Q: What does r2SCAN+rVV10 give for MgWO₄ (magnesium tungstate) in #15?
A: The single-crystal elastic constant C44 is 37.7 GPa, the single-crystal elastic constant C55 is 78.4 GPa, the single-crystal elastic constant C66 is 37.4 GPa, the single-crystal elastic constant C15 is -4.3 GPa, the single-crystal elastic constant C25 is 3.2 GPa and the single-crystal elastic constant C35 is -2.7 GPa.

Q: What does r2SCAN+rVV10 give for AgC₂O₂ in #14?
A: The single-crystal elastic constant C11 is 48.7 GPa, the single-crystal elastic constant C12 is 36.1 GPa, the single-crystal elastic constant C13 is 38.4 GPa, the single-crystal elastic constant C22 is 56.4 GPa, the single-crystal elastic constant C23 is 28.9 GPa and the single-crystal elastic constant C33 is 83.7 GPa.

Task: estimate the r2SCAN result for Mn3Co in P4/mmm.
Answer: single-crystal elastic constant C11 207 GPa, single-crystal elastic constant C12 9.4 GPa, single-crystal elastic constant C13 92.5 GPa, single-crystal elastic constant C33 148 GPa, single-crystal elastic constant C44 125 GPa and single-crystal elastic constant C66 56.9 GPa

Q: What does r2SCAN+rVV10 give for Ag2GaAlSe4 in I-4?
A: The single-crystal elastic constant C16 is 0.8 GPa.

Task: estimate the r2SCAN result for Y₂Ru₂Ga in #71.
Answer: single-crystal elastic constant C11 158 GPa, single-crystal elastic constant C12 118 GPa, single-crystal elastic constant C13 76.6 GPa, single-crystal elastic constant C22 195 GPa, single-crystal elastic constant C23 77.3 GPa and single-crystal elastic constant C33 159 GPa

Q: What does r2SCAN give for HfZr2N4 in Cmcm?
A: The single-crystal elastic constant C44 is 151 GPa, the single-crystal elastic constant C55 is 56.1 GPa and the single-crystal elastic constant C66 is 109 GPa.

Task: estimate the r2SCAN+rVV10 result for C₆H₁₂O in #7.
Answer: single-crystal elastic constant C44 7.5 GPa, single-crystal elastic constant C55 6.5 GPa, single-crystal elastic constant C66 8.1 GPa, single-crystal elastic constant C15 3.6 GPa, single-crystal elastic constant C25 -1.2 GPa and single-crystal elastic constant C35 1.4 GPa

Q: What does r2SCAN give for Sc₃NiSi₂ in #62?
A: The single-crystal elastic constant C11 is 193 GPa, the single-crystal elastic constant C12 is 70.8 GPa, the single-crystal elastic constant C13 is 56.7 GPa, the single-crystal elastic constant C22 is 175 GPa, the single-crystal elastic constant C23 is 82.2 GPa and the single-crystal elastic constant C33 is 116 GPa.

Task: estimate the r2SCAN result for KBaB₅O₉ in #14.
Answer: single-crystal elastic constant C11 139 GPa, single-crystal elastic constant C12 27.1 GPa, single-crystal elastic constant C13 15.2 GPa, single-crystal elastic constant C22 67.1 GPa, single-crystal elastic constant C23 23.9 GPa and single-crystal elastic constant C33 36.9 GPa

Task: estimate the r2SCAN result for Co2ZnSn4 in R-3m.
Answer: single-crystal elastic constant C11 159 GPa, single-crystal elastic constant C12 65.5 GPa, single-crystal elastic constant C13 59.2 GPa, single-crystal elastic constant C33 177 GPa, single-crystal elastic constant C44 44.9 GPa and single-crystal elastic constant C14 -11.1 GPa

Q: What does r2SCAN give for Cs₂Zn(SO₄)₂·6H₂O Tutton's salt?
A: The single-crystal elastic constant C46 is -0.1 GPa.

Q: What does r2SCAN give for Ca₂MgRh₂Sn₃ in #8?
A: The single-crystal elastic constant C44 is 58.5 GPa, the single-crystal elastic constant C55 is 35.6 GPa, the single-crystal elastic constant C66 is 30.3 GPa, the single-crystal elastic constant C15 is 1.8 GPa, the single-crystal elastic constant C25 is 2.3 GPa and the single-crystal elastic constant C35 is 0.8 GPa.